First-principles data

Within LAK on r2SCAN geometries, a Zn atom (neighbours O at 1.90, 2.00, 2.02 and 2.05 Å; nearest metal Zn at 2.91 Å; 2.43 Å from the defect) at interstitial H (charge +1; as a hydroxyl; nearest metals Zn at 2.3 Å, Zn at 2.4 Å, Zn at 2.8 Å, In at 2.9 Å and Zn at 2.9 Å) in amorphous In-Ga-Zn-O (In:Ga:Zn = 4:2:3) (remark: such values missed their lab check; a learned potential made the glass) is found to have a quadrupole coupling C_Q of ⁶⁷Zn of 21.2 MHz and a field-gradient asymmetry η of 0.54. A Zn atom (bonded to 5 O at 1.96 to 2.38 Å) in InGaZnO$_4$ (amorphous) (pristine, quenched model 6) was studied in r²SCAN (remark: such values missed their lab check; a learned potential made the glass), where its quadrupole coupling C_Q of ⁶⁷Zn equals -18.5 MHz and its field-gradient asymmetry η equals 0.87. Within HSE06 on r2SCAN geometries, a Zn atom (neighbours O at 1.83, 1.85 and 1.99 Å; nearest metal Ga at 2.75 Å; 2.39 Å from the defect) at an O vacancy (charge +2; the missing O was bonded to 1 Ga and 2 Zn; nearest metals Zn at 2.4 Å, Zn at 2.5 Å, Ga at 3.0 Å, Zn at 3.6 Å and Zn at 3.6 Å) in amorphous In-Ga-Zn-O (In:Ga:Zn = 1:1:2) (remark: such values missed their lab check; a learned potential made the glass; the sign means little, as η is near 1) is found to have a quadrupole coupling C_Q of ⁶⁷Zn of 49.8 MHz and a field-gradient asymmetry η of 0.90. A Zn atom (bonded to 4 O; 3.45 Å from the defect) at an O vacancy (charge +2; the missing O was bonded to 1 In, 1 Ga and 1 Zn; nearest metals Ga at 2.3 Å, Zn at 2.4 Å, In at 2.5 Å, Ga at 2.7 Å and Zn at 3.2 Å) in amorphous In-Ga-Zn oxide (In:Ga:Zn = 1:3:6) was studied in r²SCAN (remark: such values missed their lab check; a learned potential made the glass), where its quadrupole coupling C_Q of ⁶⁷Zn equals 21.2 MHz and its field-gradient asymmetry η equals 0.70. A Zn atom (bonded to 4 O; 3.80 Å from the defect) at an O vacancy holding one H (charge +1; as H on metal; the missing O was bonded to 1 In and 3 Zn; nearest metals Zn at 1.9 Å, Zn at 1.9 Å, Zn at 1.9 Å, In at 2.4 Å and Zn at 3.4 Å) in amorphous In-Ga-Zn oxide (In:Ga:Zn = 1:1:4) was studied in r²SCAN (remark: such values missed their lab check; a learned potential made the glass), where its quadrupole coupling C_Q of ⁶⁷Zn equals -13.5 MHz and its field-gradient asymmetry η equals 0.62. A Zn atom (bonded to 4 O; to 5 O without the defect; 2.56 Å from the defect) at an O vacancy holding one H (charge +1; as H on metal; the missing O was bonded to 2 In, 1 Ga and 1 Zn; nearest metals In at 2.1 Å, In at 2.2 Å, Ga at 2.2 Å, Zn at 2.6 Å and Zn at 3.6 Å) in amorphous In-Ga-Zn-O (In:Ga:Zn = 1:3:2) was studied in HSE06 on r2SCAN geometries (remark: such values missed their lab check; a learned potential made the glass), where its quadrupole coupling C_Q of ⁶⁷Zn equals 18.0 MHz. Within r²SCAN, a Zn atom (bonded to 3 O at 1.84 to 1.91 Å) in a-GaZnO (Ga:Zn = 1:5) (pristine, quenched model 2) (remark: such values missed their lab check; a learned potential made the glass) is found to have a quadrupole coupling C_Q of ⁶⁷Zn of 58.9 MHz and a field-gradient asymmetry η of 0.25. Within r²SCAN, a Zn atom (bonded to 4 O; 2.91 Å from the defect) at interstitial H (charge -1; as a hydroxyl; nearest metals Zn at 2.3 Å, Zn at 2.4 Å, Zn at 2.5 Å, Zn at 2.7 Å and Zn at 2.9 Å) in a-InZnO (In:Zn = 1:3) (remark: such values missed their lab check; a learned potential made the glass; it may ionize in a larger cell; metals trap two of the electrons, and in HSE06 such forms are almost never as stable as charge +1; includes a lasting rearrangement of the glass) is found to have a quadrupole coupling C_Q of ⁶⁷Zn of 27.2 MHz and a field-gradient asymmetry η of 0.66. Within HSE06 on r2SCAN geometries, a Zn atom (bonded to 5 O; 2.63 Å from the defect) at interstitial H (charge +1; as a hydroxyl; nearest metals Zn at 2.6 Å, Zn at 2.6 Å, In at 2.6 Å, Zn at 2.8 Å and Zn at 2.8 Å) in amorphous In-Ga-Zn-O (In:Ga:Zn = 5:1:6) (remark: such values missed their lab check; a learned potential made the glass; includes a lasting rearrangement of the glass) is found to have a quadrupole coupling C_Q of ⁶⁷Zn of 19.7 MHz. A Zn atom (bonded to 4 O at 1.90 to 2.00 Å) in a-InZnO (In:Zn = 1:5) (pristine, quenched model 1) was studied in r2SCAN with semicore states (remark: such values missed their lab check; a learned potential made the glass), where its quadrupole coupling C_Q of ⁶⁷Zn equals -17.2 MHz. Within HSE06 on r2SCAN geometries, a Zn atom (bonded to 4 O at 1.87 to 2.08 Å) in amorphous In-Ga-Zn-O (In:Ga:Zn = 3:1:2) (pristine, quenched model 4) (remark: such values missed their lab check; a learned potential made the glass) is found to have a quadrupole coupling C_Q of ⁶⁷Zn of 22.2 MHz.